DFT results

Compound & Theory & Remark & Result \\
\hline
Pm-3n Nb3Pt(111) on C2/m AlNbO4(001) & r²SCAN+rVV10 with HSE06 band edges & this method failed a lab check: a barrier's change between two metals on one substrate & n-type Schottky barrier height 0.354 eV; p-type Schottky barrier height 4.76 eV \\
tetragonal NbGa$_3$(001)/monoclinic Ca$_3$WO$_6$(010) contact & r²SCAN+rVV10 with HSE06 band edges & this method failed a lab check: a barrier's change between two metals on one substrate & n-type Schottky barrier height 0.479 eV; p-type Schottky barrier height 4.14 eV \\
TiN(001)/BaO-ended cubic perovskite-structured BaZrO$_3$(001) interface & r²SCAN+rVV10 with HSE06 band edges & - & n-type Schottky barrier height 1.02 eV \\
cubic Ta$_3$Al$_2$C(100)/cubic CaO(100) contact & r²SCAN+rVV10 with HSE06 band edges & this method failed a lab check: a barrier's change between two metals on one substrate & n-type Schottky barrier height 1.17 eV; p-type Schottky barrier height 4.14 eV \\
monolayer MoTe2 on Td-WTe2 & r²SCAN+rVV10 with HSE06 band edges & this method failed a lab check: a barrier's change between two contacts, against spectra & n-type Schottky barrier height 1.01 eV; p-type Schottky barrier height 0.367 eV \\
Ru(0001) on PbWO4(101) (scheelite structure) & r²SCAN+rVV10 with HSE06 band edges & - & n-type Schottky barrier height 1.66 eV \\
cubic Nb(100)/monoclinic GeS$_2$(001) contact & r²SCAN+rVV10 with HSE06 band edges & this method failed a lab check: a barrier's change between two metals on one substrate & n-type Schottky barrier height 1.50 eV; p-type Schottky barrier height 1.96 eV \\
tetragonal MoSi$_2$(001)/SiO$_2$(110) [I$\bar{4}$2d] contact & r²SCAN+rVV10 with HSE06 band edges & this method failed a lab check: a barrier's change between two metals on one substrate & n-type Schottky barrier height 3.32 eV; p-type Schottky barrier height 4.51 eV \\
rhombohedral PtCoO$_2$(0001)/tetragonal CaZnF$_4$(112) contact & r²SCAN+rVV10 with HSE06 band edges & this method failed a lab check: a barrier's change between two metals on one substrate & n-type Schottky barrier height 2.33 eV; p-type Schottky barrier height 5.49 eV \\
I4/mcm Fe2B(001) on Fm-3m SrO(100) & r²SCAN+rVV10 with HSE06 band edges & this method failed a lab check: a barrier's change between two metals on one substrate & n-type Schottky barrier height 0.688 eV; p-type Schottky barrier height 4.09 eV \\
cubic SrMg(110)/hexagonal MoS$_2$(0001) contact & r²SCAN+rVV10 with HSE06 band edges & this method failed a lab check: a barrier's change between two metals on one substrate & n-type Schottky barrier height 0.491 eV; p-type Schottky barrier height 0.955 eV \\
cubic VN(100)/cubic SiC$_2$N$_4$(100) contact & r²SCAN+rVV10 with HSE06 band edges & this method failed a lab check: a barrier's change between two metals on one substrate & n-type Schottky barrier height 2.79 eV; p-type Schottky barrier height 2.77 eV \\